Simulation summary

Al3InSb4 in I-42m, no. 121, (100) biaxial strain, ε = -1% by r²SCAN -> static permittivity 12.5